Calculated properties

Crystal, Case, Theory, Largest Zr–water Wiberg bond order
aqueous [Zr(C4H5NO4)(OH)2(H2O)2], "distorted pentagonal bipyramidal, singlet, ligand bound by 1 amine N and 2 carboxyl O; ligand, in any protonation state: L-aspartate", ωB97M-V/SMD//B3LYP-D4 with no outer waters, 0.32